With r2SCAN, we obtain for Y31NbAg32 in Im-3m a shear modulus μ of 29 GPa and a Young's modulus of elasticity of 76 GPa.
With r2SCAN, we obtain for Co17Ni12 in I-43m a shear modulus μ of 63 GPa and a Young's modulus of elasticity of 172 GPa.
Calculations on RbScO2 in P63/mmc with r2SCAN yield a shear modulus μ of 63 GPa and a Young's modulus of elasticity of 158 GPa.
Calculations on niobium tetratelluride in P4/mcc with r²SCAN+rVV10 yield a shear modulus μ of 25 GPa and a Young's modulus of elasticity of 63 GPa.
Calculations on CdIn4P4S in R3m with r²SCAN+rVV10 yield a shear modulus μ of 30 GPa and a Young's modulus of elasticity of 78 GPa.
Calculations on LiRu2B2 in P4/mbm with r2SCAN yield a shear modulus μ of 141 GPa and a Young's modulus of elasticity of 356 GPa.
With r²SCAN+rVV10, we obtain for Mg2Au3 in I4/mmm a shear modulus μ of 31 GPa and a Young's modulus of elasticity of 85 GPa.
Calculations on BaBi2O4 in C2/m with r²SCAN+rVV10 yield a shear modulus μ of 19 GPa and a Young's modulus of elasticity of 46 GPa.
Calculations on YCd3 in Cmcm with r²SCAN+rVV10 yield a shear modulus μ of 26 GPa and a Young's modulus of elasticity of 68 GPa.
Calculations on La3Al5O12 in Ia-3d with r2SCAN yield a shear modulus μ of 95 GPa and a Young's modulus of elasticity of 240 GPa.
With r2SCAN, we obtain for PdPt2Bi2 in R-3m a shear modulus μ of 27 GPa and a Young's modulus of elasticity of 76 GPa.
Calculations on Y3SiS2 in Immm with r²SCAN+rVV10 yield a shear modulus μ of 59 GPa and a Young's modulus of elasticity of 145 GPa.
Calculations on CsYZnTe3 in Cmcm with r²SCAN+rVV10 yield a shear modulus μ of 15 GPa and a Young's modulus of elasticity of 36 GPa.
With r2SCAN, we obtain for GaTiTaO6 in P42nm a shear modulus μ of 116 GPa and a Young's modulus of elasticity of 298 GPa.
Calculations on LaIn3 in Pm-3m with r2SCAN yield a shear modulus μ of 30 GPa and a Young's modulus of elasticity of 76 GPa.
With r2SCAN, we obtain for NiPtAl2 in P4/mmm a shear modulus μ of 53 GPa and a Young's modulus of elasticity of 145 GPa.
Calculations on RaSrO2 in R-3m with r2SCAN yield a shear modulus μ of 42 GPa and a Young's modulus of elasticity of 107 GPa.
Calculations on KBaFeO3 in Cmce with r²SCAN+U yield a shear modulus μ of 23 GPa and a Young's modulus of elasticity of 62 GPa.
Calculations on Pd3Pb2Te in Cmcm with r2SCAN yield a shear modulus μ of 24 GPa and a Young's modulus of elasticity of 65 GPa.
Calculations on Ta3In in P4/mmm with r²SCAN+rVV10 yield a shear modulus μ of 85 GPa and a Young's modulus of elasticity of 219 GPa.
Calculations on Ni2MnGa in P4/mmm with r2SCAN yield a shear modulus μ of 81 GPa and a Young's modulus of elasticity of 209 GPa.
Calculations on Hf3Ta2Ge3 in P63/mcm with r2SCAN yield a shear modulus μ of 69 GPa and a Young's modulus of elasticity of 182 GPa.
Calculations on Ag8Hg8MnSb7Se16 in P1 with r²SCAN+rVV10 yield a shear modulus μ of 6 GPa and a Young's modulus of elasticity of 17 GPa.
With r2SCAN, we obtain for NiAs-type platinum monobismuthide in P63/mmc a shear modulus μ of 32 GPa and a Young's modulus of elasticity of 88 GPa.